DFT results

DFT (PBEsol) run on monoclinic Al₂In₄SbPAs₄ [Cm] finished: volume per atom = 26.7 Å³ per atom
DFT (PBEsol) run on cubic Be₄FeGe [F4̄3m], on the lattice of Be4FeSi finished: G_H = 127.8 GPa, E_Hill = 317.1 GPa, C11 = 430.2 GPa, C12 = 90.73 GPa, C44 = 105.5 GPa, ν_H = 0.241
r2SCAN+D3(BJ) run on C5H8BrIN2OSe [P-1] (remark: doubtful) finished: direction-averaged hole mass m_h (harmonic mean) = 4.219 m₀
WC run on rhombohedral RbLi₂LaCl₆ [R3̄] (remark: doubtful: it includes the strain energy of another functional's geometry) finished: ΔE_f = -2.12 eV/atom
DFT (PBEsol) run on CsInZnF6 [P312] finished: volume per atom = 19.0 Å³ per atom
vdW-DF-cx run on tetragonal Mn₂PtPdNi₂ [P4/mmm] finished: density of electronic states g(E) within roughly 0.2 eV on either side of the Fermi level = 1.024 states/eV per atom, spin polarization near the Fermi level = -15.49 %, highest spin moment of any atom = 3.513 μB
LAK run on trigonal ZrHfN₂ [P3m1] finished: density of electronic states g(E) within roughly 0.4 eV on either side of the Fermi level = 0.289 states/eV per atom
hybrid DFT (HSE06) run on trigonal MoMnGaC [P3̄m1] (remark: doubtful) finished: volume per atom = 12.7 Å³ per atom